DFT results

monoclinic HfTiNbVO8 [Cm, #8] | GGA-PBEsol | density 5.609 g/cm³ | mean distance to the nearest neighbour 1.963 Å | lattice constant a 10.57 Å | lattice constant b 3.879 Å | lattice constant c 7.737 Å | β of the conventional cell 111.6 °
O$_{6}$Pb$_{2}$SSe [Pm] | GGA-PBEsol | density 6.870 g/cm³ | mean distance to the nearest neighbour 1.813 Å | lattice constant a 4.495 Å | lattice constant b 5.407 Å | lattice constant c 6.445 Å | β of the conventional cell 106.5 °
AlMn$_{3}$Ni$_{4}$ [Im$\bar{3}$m] | GGA-PBEsol | density 7.522 g/cm³ | mean distance to the nearest neighbour 2.482 Å | lattice constant a 5.732 Å | mean distance from Al to its 8 nearest neighbours 2.482 Å | mean distance from Mn to its 8 nearest neighbours 2.482 Å
Ca$_{3}$I$_{8}$Pb [P$\bar{3}$m1] | PBE+D3(BJ) | density 4.640 g/cm³ | mean distance to the nearest neighbour 3.134 Å | lattice constant a 8.956 Å | lattice constant c 6.918 Å | mean distance from Pb to its 6 nearest neighbours 3.220 Å | mean distance from Ca to its 6 nearest neighbours 3.126 Å
CSi$_{3}$ [Cm] | GGA-PBEsol | density 2.792 g/cm³ | mean distance to the nearest neighbour 2.041 Å | mean distance from C to its 4 nearest neighbours 1.979 Å
SnMoSe2S2 [Pm] | PBE+D3(BJ) | density 5.679 g/cm³ | mean distance to the nearest neighbour 2.528 Å | lattice constant a 6.143 Å | lattice constant b 3.507 Å | lattice constant c 11.98 Å | β of the conventional cell 98.34 °
ordered PbSe$_{0.25}$S$_{0.25}$Te$_{0.5}$ [P2/m] | GGA-PBEsol | density 8.255 g/cm³ | mean distance to the nearest neighbour 3.054 Å | mean distance from Se to its 6 nearest neighbours 3.044 Å | mean distance from S to its 6 nearest neighbours 3.000 Å
ordered Hf$_{0.5}$Ti$_{0.5}$Br$_{0.5}$Cl$_{3.5}$ [P1] | PBE+D3(BJ) | density 3.457 g/cm³ | mean distance to the nearest neighbour 2.339 Å | lattice constant a 6.143 Å | lattice constant b 6.310 Å | lattice constant c 7.261 Å | mean distance from Cl to its nearest neighbour 2.324 Å
ordered MgTe$_{0.25}$S$_{0.25}$Se$_{0.5}$ [P2/m] | GGA-PBEsol | density 4.115 g/cm³ | mean distance to the nearest neighbour 2.723 Å | mean distance from S to its 6 nearest neighbours 2.718 Å | mean distance from Te to its 6 nearest neighbours 2.819 Å
GaLu$_{3}$O$_{6}$ [R$\bar{3}$] | GGA-PBEsol | density 9.050 g/cm³ | mean distance to the nearest neighbour 2.057 Å | lattice constant a 9.133 Å | lattice constant c 10.52 Å | mean distance from Ga to its 6 nearest neighbours 2.015 Å
SnSiGe2 [Cm] | GGA-PBEsol | density 4.946 g/cm³ | mean distance to the nearest neighbour 2.453 Å | lattice constant a 7.090 Å | lattice constant b 12.29 Å | lattice constant c 6.753 Å | β of the conventional cell 90.01 °
Mg8S6TeSe [Pm] | GGA-PBEsol | density 2.555 g/cm³ | mean distance to the nearest neighbour 2.473 Å | lattice constant a 9.649 Å | lattice constant b 4.123 Å | lattice constant c 9.722 Å | β of the conventional cell 94.33 °